At the vdW-DF-cx level, La1 O6 Sb1 Sn1 [P312] shows a mean atomic volume of 14.7 Å3/atom.
According to PET-OMAD-S (machine-learned potential), NbVMo2 [Imm2] (remark: without LO-TO splitting) has a highest optical phonon frequency at Γ of 274 cm-1.
At the HSE06 level, ScZrTaO6 [P42nm] shows an a of 4.792 Å, a unit-cell edge length c of 9.501 Å, a mass per unit volume of 6.290 g/cc, a mean nearest-neighbour distance of 2.011 Å, a shortest center-to-vertex distance in the Zr coordination polyhedron of 2.085 Å and a longest Zr–neighbour distance in the first coordination sphere of 2.107 Å.
At the r2SCAN level, ordered Mo$_{0.75}$W$_{0.25}$O$_3$ [P1, no. 1] shows a mean atomic volume of 13.2 Å3/atom.
At the r²SCAN+SOC level, La4Pd2Zn2BC [I4/mmm] (+2.4% uniaxial strain along [100], other dimensions held) shows a density of states N(E) averaged over approximately E$_F$ ± 0.2 eV of 0.591 states/eV per atom, an E$_{strain}$ of 4.044 meV per atom and a uniaxial stress (+ tensile, − compressive) of 2.267 GPa.
According to rVV10, Sn$_2$TeS$_6$ [P$\bar{3}$1m, no. 162] has a mean atomic volume of 24.3 Å3/atom.
At the OFR2 level, In5As3SO2 [Pmm2] (+1.6% uniaxial strain along [100], other dimensions held) shows a computed band gap of 0.00 eV.
According to PBEsol, V$_2$MoAl [Immm, no. 71] has a mean atomic volume of 13.9 Å3/atom.
At the SevenNet-0 (machine-learned potential) level, CrRh$_4$ [I4/m, no. 87] (-1% uniaxial strain along [100]) shows a min. optical phonon freq. at Γ (imag. as negative) of 107.9 cm-1.
According to OFR2, Mg2NiO3 [Immm] (-1% uniaxial strain along [100]) has a net spin moment of 0.00 Bohr magnetons per atom.
According to LDA, α-TiCr$_2$ (remark: without LO-TO splitting) has a highest optical phonon frequency at Γ of 443 cm-1.
According to HSE06, Mn$_2$PtGe [P4/mmm, no. 123] (-3.6% uniaxial strain along [100]) has a min. optical phonon freq. at Γ (imag. as negative) of 85.90 cm-1.